First-principles data

## FeU2S5 (#15), temperature: 600 K
r²SCAN results
upper cut-off frequency enclosing 50% of the integrated spectral thermal conductivity κ(ω): 38 cm⁻¹
upper cut-off frequency enclosing 90% of the integrated spectral thermal conductivity κ(ω): 97 cm⁻¹

## SrMg2Pd (#63)
r²SCAN results
intrinsic resistivity at 300 K: 17 μΩ cm

## BiRuTe (#14)
HSE06 + SOC results
σ/τ at zero doping and T = 600 K: 0.0050 ×10¹⁸ per Ω m s
σ/τ at zero doping and T = 900 K: 0.12 ×10¹⁸ per Ω m s

## CdPt3O6 (Cmmm), at 300 K
r²SCAN results
third-order force as a percentage of the second-order force for classical thermal displacements: 12
percentage share of four-phonon interactions in the scattering of heat-conducting phonons: 5
percent of lattice heat conduction due to interband phonon tunneling: 0.00

## muriate of potash
r2SCAN+rVV10 results
maximum phonon wavenumber: 218 cm⁻¹
maximum longitudinal phonon frequency at the Gamma point: 218 cm⁻¹
first moment of the normalized phonon density of states: 123 cm⁻¹
Debye characteristic temperature from the first moment of the phonon spectrum: 236 K
maximum phonon gap: 0 cm⁻¹
energy of zero-point lattice vibrations: 22.9 meV/atom
observed: zone-centre LO phonon 212 cm⁻¹ (NaCl structure, electric-field-induced Raman), Debye temperature 235 K (cubic)

## PaOI2 (#160), temperature: 600 K
r2SCAN+rVV10 results
a-axis lattice thermal conductivity: 4.2 W/(m·K)
LTC along the b-axis: 4.2 W/(m·K)
lattice thermal conductivity along [001]: 0.52 W/(m·K)

## HfZr2Ni4Sb4 (I-42m)
r²SCAN results
Hf-projected ⟨ωph⟩: 128 cm⁻¹
Zr-projected ⟨ωph⟩: 186 cm⁻¹
Ni-projected ⟨ωph⟩: 198 cm⁻¹
Sb-projected ⟨ωph⟩: 145 cm⁻¹

## CuZn2AlSe4 (#121)
r²SCAN results
remark: signs depend on the cell's orientation
ionic part of the EO coefficient r41: 0.56 pm/V
ionic part of the EO coefficient r63: 0.29 pm/V

## ZnGeSe2 (#156), temperature: 300 K
r2SCAN+rVV10 results
a-axis lattice thermal conductivity: 4.2 W/(m·K)
LTC along the b-axis: 4.2 W/(m·K)
lattice thermal conductivity along [001]: 2.5 W/(m·K)

## half-Heusler HfPdSn (#216)
r²SCAN results
average on-site harmonic force constant for hafnium: 167 N/m
average on-site harmonic force constant for palladium: 167 N/m
average on-site harmonic force constant for tin: 158 N/m

## Te2SO7 (#31)
r2SCAN+rVV10 results
O a-axis RMS displacement at 298 K: 0.116 Å
r.m.s. amplitude of vibration of oxygen parallel to the b axis at 298 K: 0.116 Å
rms thermal displacement of O atoms parallel to c at 298 K: 0.123 Å

## AgTeO2(NO3) (#60)
r²SCAN results
shortest N–O bond length: 1.25 Å
shortest Te–O bond length: 1.93 Å
shortest Ag–O bond length: 2.33 Å

## FeTa2O6 (P42/mnm), at 300 K
r2SCAN+U results
lattice thermal conductivity: 6.5 W/(m·K)
phonon thermal conductivity of the isotopically pure crystal: 6.6 W/(m·K)
lattice thermal conductivity of a polycrystal with 100 nm grains: 4.6 W/(m·K)
phonon thermal diffusivity Dph: 2.4 mm²/s
heat capacity at constant volume (Cv): 2.73 MJ/(m³ K)
heat-capacity-weighted anharmonic phonon linewidth as a percentage of frequency: 3.1

## Ga2AlTe3 (#12)
HSE06 + SOC results
900 K intrinsic carrier concentration: 1.1e+15 per cm³

## HfZr3O8 (#1), temperature: 600 K
r²SCAN results
third-order force as a percentage of the second-order force for classical thermal displacements: 17
percentage share of four-phonon interactions in the scattering of heat-conducting phonons: 5
percent of lattice heat conduction due to interband phonon tunneling: 18

## SrBPO5 (P3121)
r²SCAN results
vibrational Helmholtz free energy at 50 K: 100 meV/atom
vibrational Helmholtz free energy at 100 K: 99 meV/atom
vibrational Helmholtz free energy at 200 K: 91 meV/atom
vibrational Helmholtz free energy at 298 K: 78 meV/atom
vibrational Helmholtz free energy at 600 K: 8 meV/atom
vibrational Helmholtz free energy at 1000 K: -135 meV/atom

## C2H6BaN8O4 (#15), conduction electrons
HSE06 + SOC results
thermopower at 600 K for a doping level of 1e+18 cm⁻³: -755 uV/K
thermopower at 600 K for a doping level of 1e+19 cm⁻³: -556 uV/K
thermopower at 600 K for a doping level of 1e+20 cm⁻³: -358 uV/K
thermopower at 600 K for a doping level of 1e+21 cm⁻³: -154 uV/K

## CN (#58), conduction electrons
r2SCAN + SOC results
thermopower at 900 K for a doping level of 1e+18 cm⁻³: -744 uV/K
thermopower at 900 K for a doping level of 1e+19 cm⁻³: -546 uV/K
thermopower at 900 K for a doping level of 1e+20 cm⁻³: -348 uV/K
thermopower at 900 K for a doping level of 1e+21 cm⁻³: -160 uV/K

## Si2Te3S (Cm)
r2SCAN and r2SCAN+rVV10 results
n for E ∥ (θ = 0° from z, φ = 0° from x): 2.161
refractive index na (E ∥ a): 2.491
refractive index for light polarized along the b axis: 2.787

## SrPd(PO4)2 (#15)
r²SCAN results
remark: without LO-TO splitting
highest Γ-point phonon frequency: 1186 cm⁻¹

## Au2SeS (#8), temperature: 600 K
r2SCAN+rVV10 results
third-order force as a percentage of the second-order force for classical thermal displacements: 26
percentage share of four-phonon interactions in the scattering of heat-conducting phonons: 22
percent of lattice heat conduction due to interband phonon tunneling: 1

## Sr2Nb2O7 (Cmc21)
r²SCAN results
powder d_eff: 4.40 pm/V
maximum SHG coefficient d for parallel pump and harmonic polarizations: 7.03 pm/V
nonlinear optical Miller delta δM: 0.116 pm/V

## NH4CdCl3 (#62)
r2SCAN+rVV10 results
formation energy per atom: -1.0 eV per atom

## CaLaAgF6 (P3), holes
r2SCAN + SOC results
remark: The holes are so heavy that they may hop rather than move in bands, which the calculation assumes
thermopower at 600 K for a doping level of 1e+18 cm⁻³: 820 uV/K
thermopower at 600 K for a doping level of 1e+19 cm⁻³: 622 uV/K
thermopower at 600 K for a doping level of 1e+20 cm⁻³: 423 uV/K
thermopower at 600 K for a doping level of 1e+21 cm⁻³: 223 uV/K

## YNi2P2 (#139)
r²SCAN results
high-energy cut-off of the phonon spectrum: 48 meV

## orthorhombic CaGe2O5
r²SCAN results
Ca a-axis RMS displacement at 298 K: 0.073 Å
r.m.s. amplitude of vibration of calcium parallel to the b axis at 298 K: 0.063 Å
rms thermal displacement of Ca atoms parallel to c at 298 K: 0.071 Å
Ge a-axis RMS displacement at 298 K: 0.059 Å
r.m.s. amplitude of vibration of germanium parallel to the b axis at 298 K: 0.053 Å
rms thermal displacement of Ge atoms parallel to c at 298 K: 0.052 Å

## Hf3Rh2In3 (#189)
r²SCAN results
volume: 20 A^3/atom

## Hf2Ge (#140)
r²SCAN results
maximum phonon wavenumber: 249 cm⁻¹
first moment of the normalized phonon density of states: 148 cm⁻¹
Debye characteristic temperature from the first moment of the phonon spectrum: 284 K
maximum phonon gap: 0 cm⁻¹
energy of zero-point lattice vibrations: 27.5 meV/atom
specific isochoric heat capacity cv at T = 298 K: 0.166 J/(g K)

## Pt2VS6 (#2), temperature: 300 K
r2SCAN+rVV10 results
median group velocity of heat-carrying phonons along the direction of lowest thermal conductivity: 1.2 km/s
median lifetime of phonons carrying heat along the worst-conducting direction: 39 ps

## Ca2FeTaO6 (P21/c), at 600 K
r2SCAN+U results
Λ_median of heat-carrying phonons: 13 nm
v_median of heat-carrying phonons: 3.3 km/s
median τ of heat-carrying phonons: 3.2 ps

## Na3Y2ScSe6 (#12)
r2SCAN+rVV10 results
Na-projected ⟨ωph⟩: 151 cm⁻¹
Y-projected ⟨ωph⟩: 145 cm⁻¹
Sc-projected ⟨ωph⟩: 190 cm⁻¹
Se-projected ⟨ωph⟩: 136 cm⁻¹

## CsAs4F13 (I-4)
r²SCAN results
powder d_eff: 0.56 pm/V
maximum SHG coefficient d for parallel pump and harmonic polarizations: 0.76 pm/V
nonlinear optical Miller delta δM: 0.271 pm/V